compound & space group & functional & result \\
\hline
Y4RuIn3 & P4/mmm & r2SCAN & Y–Ru nearest-neighbor distance 2.98 angstrom; Y–In nearest-neighbor distance 3.24 angstrom \\
SrGaSn & P3m1, trigonal & r2SCAN & electric field gradient V_zz at Sr 1.83 ×10²¹ V/m²; EFG asymmetry parameter η at the Sr site 0.00; Sr quadrupolar coupling constant C_Q (absolute value) 13.5 MHz; highest Sr NQR frequency 2.25 MHz; electric field gradient V_zz at Ga 2.10 ×10²¹ V/m²; EFG asymmetry parameter η at the Ga site 0.00 \\